Calculated properties

TPSS run on Zr3Si3N8 [P-6], +0.8% biaxial strain in the (0001) plane finished: theoretical band gap = 2.19 eV
HSE06@PBE run on MgBaTe2O7 [Ama2, no. 40], under uniaxial strain of -3% in the [100] direction finished: theoretical band gap = 3.86 eV
DFT-HSE06 run on HTlO2 [Pa-3, no. 205] finished: theoretical band gap = 0.66 eV
HSE06@PBE run on GaInPAs [C2, no. 5], I212121-ordered finished: theoretical band gap = 0.88 eV
vdW-DF-C09 run on Hf3Al4C6 [R-3m, no. 166], under biaxial strain of -2.25% in the (0001) plane finished: theoretical band gap = 0.00 eV
DFT-HSE06 run on Sn3P2 [Pn-3m, no. 224], with the lattice vectors of Zn3P2 finished: theoretical band gap = 0.00 eV
rSCAN run on VTi2MoO8 [Cmm2, no. 35] finished: theoretical band gap = 0.00 eV
DFT-PBE run on Bi3Tl2Pt4Br3, two-dimensional structure, with the lattice vectors of Pt4Tl2Bi3I3 finished: theoretical band gap = 1.15 eV